[HISS] interstitial H in amorphous In-Ga-Zn oxide (In:Ga:Zn = 2:1:3), 162-atom sample no. 2 (remark: a learned potential made the glass; the activation energy is too high, to judge by measurements): long-range migration barrier from the deepest site (charge +1) = 1.22 eV